Simulation summary

elementary step Mo(CO)2* + * → Mo(CO)* + CO* on Mo(111) by RPBE//rev-vdW-DF2 (remark: the saddle has no imaginary mode on a rigid slab) → reaction barrier measured from the adsorbed reactant 0.28 eV
bond scission of adsorbed Ru(CH2CHCH2)2 that gives Ru(CH2CHCH2)(CH2CHCH)* and H* on ruthenium (0001) by optB88-vdW//rev-vdW-DF2 (remark: the same calculation in rev-vdW-DF2 missed its lab check; the barrier may be far too high, as the path may not begin at the reactant's lowest pose) → reaction barrier measured from the adsorbed reactant 0.38 eV
the reaction Ti(CH3C(CH2)CH3)Cl3* → TiCl3* + CH3C(CH2)CH3* on Al-terminated Al3Ti(110) by r2SCAN+rVV10//rev-vdW-DF2 (remark: the same calculation in rev-vdW-DF2 missed its lab check; may include the slab's own magnetism; the barrier may be far too high, as the path may not begin at the reactant's lowest pose) → reaction barrier measured from the adsorbed reactant 0.45 eV
the reaction CH3CH2OH* → CH3CHOH* + H* on Rh(111) precovered with 6.0 Cl per nm², 1.01 nm² cell by optB88-vdW//rev-vdW-DF2 (remark: the same calculation in rev-vdW-DF2 missed its lab check on clean surfaces' barriers) → reaction barrier measured from the adsorbed reactant 0.89 eV, reverse activation energy relative to the separately adsorbed products 0.55 eV, difference in gas-referenced transition-state energy between the covered and clean surfaces (covered − clean) -0.02 eV
NH3(a) → NH2(a) + H(a) on the Ir(111) surface with a preadsorbed fluorine density of 7.8 atoms/nm², supercell area of 1.03 nm² by RPBE//rev-vdW-DF2 → reaction barrier measured from the adsorbed reactant 2.16 eV, reverse activation energy relative to the separately adsorbed products 0.87 eV, difference in gas-referenced transition-state energy between the covered and clean surfaces (covered − clean) -0.46 eV